Within DFT (r2SCAN), TaRe3C2 (space group No. 187) is found to have a shear modulus of 208 GPa and a Young's modulus of 527 GPa. GdAu3O6 (space group No. 2) was studied in DFT (r2SCAN) (remark: the magnetic order is undecided), where its net moment equals 0.00 μB per atom. Within DFT (r2SCAN), quaternary Heusler VMnCoAl is found to have a volume of 11.5 Å³ per atom. Within Boltzmann equation in r²SCAN, Gd2MgBe2Si2O10 (space group No. 14) (temperature: 300) is found to have a mean width of the phonons, as a share of their frequency, at 300 K by the Boltzmann equation in r2SCAN of 1.37 % and a share of the lattice thermal conductivity that is tunnelling between modes at 300 K by the Boltzmann equation in r2SCAN of 9.61 %. The (01-12) surface of L11 CoPt (space group R-3m) was studied in DFT (r2SCAN), where its work function equals 5.26 eV. LiMoF4 (space group No. 14) (temperature: 300) was studied in Boltzmann equation in r²SCAN+U+rVV10, where its mean width of the phonons, as a share of their frequency, at 300 K by the Boltzmann equation in r2SCAN+U equals 7.33 % and its share of the lattice thermal conductivity that is tunnelling between modes at 300 K by the Boltzmann equation in r2SCAN+U equals 15.49 %. The (0001) surface plane of NiSnO3 (nickel stannate) (space group No. 148) was studied in r²SCAN+U, where its surface energy equals 1.00 J/m². BiInO3 (space group Pna21) was studied in r²SCANh, where its electronic permittivity equals 5.11, its lowest optical vibration at Γ equals 57 cm⁻¹ and its highest vibration at Γ, with the longitudinal shift equals 612 cm⁻¹. AgGaSi2As2P2 (space group C2) (temperature: 300, carriers: holes, doping: 19) was studied in AMSET, without screening, in r²SCAN with spin-orbit coupling, where its mobility of holes at 300 K by AMSET equals 234 cm²/(V s), its Seebeck coefficient with 10¹⁹ holes per cm³ at 300 K by AMSET equals 338 μV/K and its peak power factor with holes at 300 K by AMSET equals 39.1 μW/(cm K²). the Mg2SnGeP4(001) surface (space group No. 82) was studied in DFT (r2SCAN) (remark: may be polar), where its surface energy equals 0.92 J/m². TiSCl (space group No. 59) was studied in r²SCAN+rVV10, from the optical spectrum, where its plasma energy of the free electrons equals 1.76 eV. Within Boltzmann equation in the hybrid HSE06+D3, AlSiS3 (space group No. 148) (temperature: 300) is found to have a mean lattice thermal conductivity at 300 K by the Boltzmann equation in HSE06 of 16.81 W/(m K), a lattice thermal conductivity in its worst direction at 300 K by the Boltzmann equation in HSE06 of 4.08 W/(m K), a ratio of the best direction's lattice thermal conductivity to the worst's at 300 K by the Boltzmann equation in HSE06 of 5.67, a mean width of the phonons, as a share of their frequency, at 300 K by the Boltzmann equation in HSE06 of 0.92 % and a share of the lattice thermal conductivity that is tunnelling between modes at 300 K by the Boltzmann equation in HSE06 of 1.40 %.